First-principles data

When the (110) surface of Fe2Ge [I4/mmm] (10.8 Å film) is calculated with HSE06, the computed bandgap is 0.00 eV.
When MgZnGa [P-6m2, hexagonal] is calculated with PBEsol+D3(BJ), the near-Fermi-level density of states (DOS, window half-width ≈ 0.2 eV) is 0.320 states/eV per atom and the mean Fermi speed is 11.48 10⁵ m/s.
When the (110) face of RuZn4 [I4/m, tetragonal] (13.2 Å film) is calculated with r2SCAN, the near-Fermi-level density of states (DOS, window half-width ≈ 0.2 eV) is 0.310 states/eV per atom.
When dizirconium silicide [I4/mcm, tetragonal] is calculated with PBEsol, the near-Fermi-level density of states (DOS, window half-width ≈ 0.4 eV) is 0.606 states/eV per atom.
We ran PBEsol on Ni3Cd4 [I4/mmm, tetragonal] and found that its near-Fermi-level density of states (DOS, window half-width ≈ 0.4 eV) is 0.516 states/eV per atom.
We ran PET-OMat-S (machine-learned potential) on Y2CoNi3Si2Ge2 [I212121, orthorhombic] and found that its polycrystalline shear wave velocity is 2.885 km/s and its Debye characteristic temperature from elastic data is 386.5 K.
When the (0001) face of Ta4Mo3 [R-3m, rhombohedral] (19.6 Å film) is calculated with HSE06, the computed bandgap is 0.00 eV.
When neutral V(Ta) in KTO [Cmmm, orthorhombic] (40-atom cell, from the pure elements) is calculated with r2SCAN, the E_f is 14.76 eV.